First-principles data

rev-vdW-DF2 run on hydroxylated (101) face of α-cristobalite SiO2 with 4.9 OH nm⁻² present as single silanols, band of the antisymmetric N-C stretch of CH3 bonded to N (mixed with the rock of CH3 bonded to N; one mode per cell) at the reacting site after the step O-H* + SiMe2(NMe2)2 → O-SiMe2(NMe2)* + HNMe2, cell area 1.6 nm² (remark: not checked against measurements; the product may have lower forms) finished: absolute IR intensity A per cell (E-field perpendicular to the surface) = 0.4 km/mol